1. Mg<sub>6</sub>Te<sub>5</sub>Se (space group C2/m), -3.6% strain along [010], no Poisson relaxation: LAK calculated band gap E<sub>g</sub> 0.8 eV
2. UTcC<sub>2</sub> (space group Pnma), +4.5% [001]/[100] shear strain: r²SCAN calculated band gap E<sub>g</sub> 0.0 eV
3. Mo<sub>2</sub>Cr<sub>3</sub>Fe (space group R-3m): PBEsol calculated band gap E<sub>g</sub> 0.0 eV
4. inverse Heusler Fe<sub>2</sub>CoSi, +3% biaxial strain in (001), no Poisson relaxation: GAM calculated band gap E<sub>g</sub> 0.0 eV
5. V2MoO8 (space group Cmm2), -1.5% uniaxial strain along [100]: GW (G0W0 from r2SCAN) calculated band gap E<sub>g</sub> 2.1 eV
6. RuCo<sub>2</sub>CuAl<sub>4</sub> (space group I4/mmm), -1.5% (001) biaxial strain: MS-PBEl calculated band gap E<sub>g</sub> 0.0 eV
7. BaYMn4P4 (space group P4/mmm), at 6 GPa: HSE06 calculated band gap E<sub>g</sub> 0.0 eV
8. BaSnF6 (space group Fm-3m), +1.6% biaxial strain in the (111) plane: evGW@r2SCAN calculated band gap E<sub>g</sub> 11.8 eV
9. C2H6Zn (space group P21/c), at 4 GPa: GW (G0W0 from r2SCAN) calculated band gap E<sub>g</sub> 6.0 eV
10. IrCo<sub>4</sub>Ni (space group P3m1): PBEsol calculated band gap E<sub>g</sub> 0.0 eV
11. TiMo<sub>2</sub>SiN<sub>2</sub> (space group P4mm): HSE06 calculated band gap E<sub>g</sub> 0.0 eV
12. GeSiO4 (space group C2221), +0.5% biaxial strain in the (010) plane: PBEsol calculated band gap E<sub>g</sub> 4.3 eV
13. chalcopyrite ZnSiP<sub>2</sub> (space group I-42d), +0.8% (001) biaxial strain: r2SCAN50 calculated band gap E<sub>g</sub> 4.0 eV; vs observed: unstrained ZnSiP2 (I-42d): band gap = 2.14 eV (124 K, pseudodirect or indirect, weak, E perpendicular to c, possibly defect-related, absorption)
14. As2TeSeBr2 (space group Cm): r2SCAN+D3(BJ) calculated band gap E<sub>g</sub> 0.0 eV
15. ScFeSb (space group P6<sub>3</sub>mc), ferromagnetic order: LDA calculated band gap E<sub>g</sub> 0.0 eV
16. Ti<sub>3</sub>Al (space group Pm-3n): HISS calculated band gap E<sub>g</sub> 0.0 eV; vs observed: Ti3Al (P63/mmc): band gap = 0 eV (metallic, no gap)
17. WMo<sub>2</sub>S<sub>2</sub>Te<sub>4</sub> (space group P3m1), under uniaxial strain of -1% in the [11-20] direction: HSE06+D3(BJ) calculated band gap E<sub>g</sub> 0.0 eV
18. Ti<sub>3</sub>Sn (space group Pm-3m), +0.8% (001) biaxial strain: vdW-DF2 calculated band gap E<sub>g</sub> 0.0 eV
19. Ta<sub>12</sub>AlSi<sub>5</sub>C<sub>6</sub> (space group P-62m): OFR2 calculated band gap E<sub>g</sub> 0.0 eV
20. VMo<sub>2</sub> (space group P2<sub>1</sub>/m): LDA calculated band gap E<sub>g</sub> 0.0 eV
21. orthorhombic Li4Rb3KTe4 (space group No. 25): r2SCAN+rVV10+SOC calculated band gap E<sub>g</sub> 2.6 eV
22. Hf<sub>4</sub>MoSi<sub>3</sub> (space group I4/mcm), -0.8% (110) biaxial strain: r²SCAN calculated band gap E<sub>g</sub> 0.0 eV
23. FeCo<sub>2</sub>Ru<sub>5</sub> (space group Cmmm): PBEsol+DMFT (remark: not the ground state) calculated band gap E<sub>g</sub> 0.0 eV
24. CdTeO4 (space group Pmn21): PBEsol calculated band gap E<sub>g</sub> 1.1 eV
25. MgC<sub>2</sub> (space group P4<sub>2</sub>/mnm): HSE06 calculated band gap E<sub>g</sub> 3.8 eV
26. BeCaO<sub>2</sub> (space group I-42d), +0.5% (001) biaxial strain: HSE06 calculated band gap E<sub>g</sub> 6.7 eV
27. Cs4BeAsP (space group R3m): r2SCANh calculated band gap E<sub>g</sub> 1.7 eV
28. SnGeSi<sub>6</sub> (space group I-4), +2.4% biaxial strain in (100), no Poisson relaxation: CAM-B3LYP calculated band gap E<sub>g</sub> 3.5 eV
29. Y2OsNiGe4 (space group Amm2): LDA calculated band gap E<sub>g</sub> 0.0 eV
30. AgSn<sub>2</sub>InTe<sub>4</sub> (space group P2/m): rMS-RPBEl calculated band gap E<sub>g</sub> 0.0 eV
31. C6H8As2O4S (space group P21/m): r2SCAN+D3(BJ) (remark: doubtful: two programs disagree under rVV10) calculated band gap E<sub>g</sub> 1.3 eV
32. K<sub>2</sub>LiScBr<sub>6</sub> (space group I4/m), -0.75% (001) biaxial strain: HSE06 calculated band gap E<sub>g</sub> 4.6 eV